DFT results

Within PET-OMAD-S+D3(BJ) (machine-learned potential), CsKCa2P2 (P4mm) is found to have an elastic stiffness coefficient c44 of 4.80 GPa and a Poisson's ratio from the Hill-averaged bulk and shear moduli of 0.332.
Ni₂AgIn (P4/mmm, tetragonal) was studied in SevenNet-l3i5 (machine-learned potential), where its elastic stiffness coefficient c44 equals 59.78 GPa, its Poisson's ratio from the Hill-averaged bulk and shear moduli equals 0.356, its longitudinal sound velocity v_l (polycrystalline) equals 4.330 km s⁻¹, its shear sound speed (polycrystalline) equals 2.050 km s⁻¹ and its Debye temperature from elastic constants equals 278.2 K.
LiAuTe (P6₃mc, hexagonal) was studied in PET-MAD-S 1.6 (machine-learned potential), where its elastic stiffness coefficient c44 equals 7.31 GPa, its Poisson's ratio from the Hill-averaged bulk and shear moduli equals 0.395, its longitudinal sound velocity v_l (polycrystalline) equals 2.878 km s⁻¹, its shear sound speed (polycrystalline) equals 1.198 km s⁻¹ and its Debye temperature from elastic constants equals 143.6 K.
VNi2Si2 (P4/mbm) was studied in PET-OMat-S (machine-learned potential), where its elastic stiffness coefficient c44 equals 71.85 GPa, its Poisson's ratio from the Hill-averaged bulk and shear moduli equals 0.296, its longitudinal sound velocity v_l (polycrystalline) equals 7.079 km s⁻¹, its shear sound speed (polycrystalline) equals 3.811 km s⁻¹ and its Debye temperature from elastic constants equals 557.5 K.
MgAu₂Ga (P4/mmm, tetragonal) was studied in PET-OMat-S (machine-learned potential), where its elastic stiffness coefficient c44 equals 19.39 GPa, its Poisson's ratio from the Hill-averaged bulk and shear moduli equals 0.418, its longitudinal sound velocity v_l (polycrystalline) equals 3.011 km s⁻¹, its shear sound speed (polycrystalline) equals 1.132 km s⁻¹ and its Debye temperature from elastic constants equals 146.9 K.
Within PET-OMat-S+D3(BJ) (machine-learned potential), Li₂HfI₆ (R3̄, rhombohedral) is found to have an elastic stiffness coefficient c44 of 8.15 GPa and a Poisson's ratio from the Hill-averaged bulk and shear moduli of 0.219.
BaTeWO₆ (P3, trigonal) was studied in PET-OMAD-S+D3(BJ) (machine-learned potential), where its elastic stiffness coefficient c44 equals 32.15 GPa, its Poisson's ratio from the Hill-averaged bulk and shear moduli equals 0.287, its longitudinal sound velocity v_l (polycrystalline) equals 3.703 km s⁻¹, its shear sound speed (polycrystalline) equals 2.026 km s⁻¹ and its Debye temperature from elastic constants equals 269.3 K.
Rb₄TlBr₅ (I4, tetragonal) was studied in PBEsol, where its elastic stiffness coefficient c44 equals 3.75 GPa, its highest zone-center phonon frequency of the computed cell equals 94.96 cm⁻¹, its Poisson's ratio from the Hill-averaged bulk and shear moduli equals 0.300, its longitudinal sound velocity v_l (polycrystalline) equals 2.465 km s⁻¹, its shear sound speed (polycrystalline) equals 1.318 km s⁻¹ and its Debye temperature from elastic constants equals 129.2 K.
Within PET-OMat-S (machine-learned potential), MgZn2S2Se (P3m1) is found to have an elastic stiffness coefficient c44 of 19.77 GPa, a Poisson's ratio from the Hill-averaged bulk and shear moduli of 0.315, a longitudinal sound velocity v_l (polycrystalline) of 4.979 km s⁻¹, a shear sound speed (polycrystalline) of 2.586 km s⁻¹ and a Debye temperature from elastic constants of 306.1 K.
Within LDA, TiTaCu₂ (Fm3̄m, cubic) is found to have an elastic stiffness coefficient c44 of 65.36 GPa and a Poisson's ratio from the Hill-averaged bulk and shear moduli of 0.422.
Within SevenNet-l3i5 (machine-learned potential), Ag3Au3O4 (R-3m) is found to have an elastic stiffness coefficient c44 of 5.04 GPa, a highest zone-center phonon frequency of the computed cell of 549.5 cm⁻¹, a mixing energy relative to Au₃O₂ and Ag₃O₂ in the R3̄m structure of -0.173 meV/atom, a Poisson's ratio from the Hill-averaged bulk and shear moduli of 0.409, a longitudinal sound velocity v_l (polycrystalline) of 2.421 km s⁻¹ and a shear sound speed (polycrystalline) of 0.948 km s⁻¹.
Within MACE-MPA-0 (machine-learned potential), Lu₂S (P4/nmm, tetragonal) is found to have an elastic stiffness coefficient c44 of 39.02 GPa, a Poisson's ratio from the Hill-averaged bulk and shear moduli of 0.257, a longitudinal sound velocity v_l (polycrystalline) of 3.545 km s⁻¹, a shear sound speed (polycrystalline) of 2.028 km s⁻¹ and a Debye temperature from elastic constants of 234.3 K.
Within MACE-MPA-0 (machine-learned potential), MgSnTeO₆ (P312, trigonal) is found to have an elastic stiffness coefficient c44 of 41.43 GPa, a Poisson's ratio from the Hill-averaged bulk and shear moduli of 0.292, a longitudinal sound velocity v_l (polycrystalline) of 5.793 km s⁻¹, a shear sound speed (polycrystalline) of 3.137 km s⁻¹ and a Debye temperature from elastic constants of 452.3 K.
Pt₄GaSn (P4/mmm, tetragonal) was studied in PBEsol, where its elastic stiffness coefficient c44 equals 48.42 GPa, its polarization-averaged intraband plasma energy equals 7.542 eV, its in-plane Drude plasma frequency equals 7.400 eV, its Drude plasma frequency for light polarized along c equals 7.817 eV, its direction-averaged ρλ equals 9.331 10⁻¹⁶ Ω m² and its in-plane ρλ product equals 9.565 10⁻¹⁶ Ω m².
Nb₃Mo₃Pt₂ (R32, rhombohedral) was studied in SevenNet-l3i5 (machine-learned potential), where its elastic stiffness coefficient c44 equals 86.57 GPa, its Poisson's ratio from the Hill-averaged bulk and shear moduli equals 0.366, its longitudinal sound velocity v_l (polycrystalline) equals 5.198 km s⁻¹, its shear sound speed (polycrystalline) equals 2.388 km s⁻¹ and its Debye temperature from elastic constants equals 313.0 K.
Within MACE-MPA-0 (machine-learned potential), CrFe₂Rh (I4/mmm, tetragonal) is found to have an elastic stiffness coefficient c44 of 122.8 GPa, a Poisson's ratio from the Hill-averaged bulk and shear moduli of 0.259, a longitudinal sound velocity v_l (polycrystalline) of 5.449 km s⁻¹, a shear sound speed (polycrystalline) of 3.108 km s⁻¹ and a Debye temperature from elastic constants of 443.8 K.